DFT results

With optPBE-vdW, we obtain for Mn at the Al position (Mn<sub>Al</sub>) (next to 1 C and 3 N) in rhombohedral Al<sub>8</sub>C<sub>3</sub>N<sub>4</sub> (R-3m, rhombohedral) (1 in every 24 substituted) a density of states within about 0.4 eV of the Fermi level of 0.129 states/eV per atom, a spin polarisation near the Fermi level of 51.63 % and a largest spin moment on one atom of 3.402 μB.
With DFT-HSE06, we obtain for a neutral Al vacancy (7-fold site) in CaY2Cu2Al7 (C2/m) (36-atom cell) a density of states within about 0.4 eV of the Fermi level of 0.356 states/eV per atom.
Calculations on a neutral Y vacancy (V<sub>Y</sub>) in tetragonal Y<sub>2</sub>Sn<sub>3</sub>Sb (I4<sub>1</sub>/amd, tetragonal) (supercell of 24 atoms) with OFR2 yield a density of states within about 0.4 eV of the Fermi level of 0.496 states/eV per atom.
With HSE06+D3(BJ), we obtain for a neutral H interstitial in ReMo3S4Se4 (Pmm2) (supercell of 24 atoms) a density of states within about 0.4 eV of the Fermi level of 0.311 states/eV per atom.
Calculations on monoclinic Nb<sub>4</sub>NiPt (P2/m, monoclinic) with DFT-HSE06 yield a density of states within about 0.4 eV of the Fermi level of 0.622 states/eV per atom and an energy of mixing from Nb2Pt and Nb2Ni in the Fmmm structure of -11.93 meV/atom.
Calculations on a neutral Sb vacancy (V<sub>Sb</sub>) in tetragonal Rh<sub>2</sub>PdSb (I4/mmm, tetragonal) (supercell of 32 atoms) with AM05 yield a density of states within about 0.4 eV of the Fermi level of 1.125 states/eV per atom.
Calculations on a neutral Cu-on-Au antisite (Cu<sub>Au</sub>) in orthorhombic AgCu<sub>4</sub>AuSn<sub>2</sub> (Amm2, orthorhombic) (supercell of 32 atoms) with DFT-PBEsol yield a density of states within about 0.4 eV of the Fermi level of 0.267 states/eV per atom.
With DFT-PBEsol, we obtain for Zn substituting for Cu in V5Cu (C2/m) (1 in 4) a density of states within about 0.4 eV of the Fermi level of 1.179 states/eV per atom.
With optB88-vdW, we obtain for a neutral Zr-on-Hf antisite (Zr<sub>Hf</sub>) (next to 4 C and 2 N) in orthorhombic Hf<sub>5</sub>ZrC<sub>3</sub>N<sub>3</sub> (Amm2, orthorhombic) (supercell of 24 atoms) a density of states within about 0.4 eV of the Fermi level of 0.222 states/eV per atom.
With DFT (LDA), we obtain for tetragonal Rb<sub>2</sub>PdAgF<sub>6</sub> (I4/mmm, tetragonal) a density of states within about 0.4 eV of the Fermi level of 0.294 states/eV per atom.
Calculations on orthorhombic MoNiP (Pnma, orthorhombic) with HSEsol yield a density of states within about 0.4 eV of the Fermi level of 0.513 states/eV per atom.
With DFT-HSE06, we obtain for rhombohedral Ni<sub>3</sub>Au<sub>3</sub>Te<sub>8</sub> (R-3m, rhombohedral) a density of states within about 0.4 eV of the Fermi level of 0.502 states/eV per atom.